Simulation summary

At the PBEsol level, gallium replacing tin in V$_6$SnGe (space group Pm-3) (1/4 substitution) shows a substitution energy of -0.45 eV.

At the PBEsol level, LuBiO$_3$ (space group Pnma) shows a volume of 14.2 Å³ per atom.

At the HSEsol+SOC level, the (001) surface of LaBrI2 (space group P21/m) (22.5 Å film) shows a calculated band gap of 3.27 eV.

According to BEEF-vdW, a neutral indium monovacancy (site 1 of 4) in In$_2$AlAsSb$_2$ (space group Pm) (24-atom supercell, referenced to the pure elements) (remark: doubtful: it includes the strain energy of another functional's geometry) has a formation energy of 1.16 eV.